First-principles data

With r2SCAN, we obtain for KAgC2 (space group P4/mmm) an average electronic part of the relative permittivity of 3.302, a zero-frequency electronic refractive index (directional average) of 1.817 and a birefringence n∥ − n⊥ relative to the optic axis of 0.474.
Calculations on Ba3Cu2O5 (space group Immm) with PBEsol (remark: without LO-TO splitting) yield a highest Γ-point phonon frequency of 481 1/cm.